compound  functional  remark  result
one Co atom on free-standing graphene with a divacancy rebuilt as three pentagons and three heptagons  rev-vdW-DF2 on r2SCAN+rVV10 geometries  the same calculation in r2SCAN+rVV10 missed its lab check  E_ads at the most favorable site, referenced to the isolated atom, positive for binding 2.19 eV; energy at the penetration transition state, referenced to the free atom -0.50 eV; most favorable site energy, adatom on the perfect sheet as reference -1.41 eV; energy difference between the penetration transition state and an adatom on the pristine sheet, positive if the transition state is higher 0.28 eV
single Ga atom on free-standing graphene with a six-atom vacancy (one ring removed) whose 6 edge atoms are substituted by O  HSE06+rVV10 on r2SCAN+rVV10 geometries  the same calculation in r2SCAN+rVV10 missed its lab check  E_ads at the most favorable site, referenced to the isolated atom, positive for binding 1.04 eV; most favorable site energy, adatom on the perfect sheet as reference -0.04 eV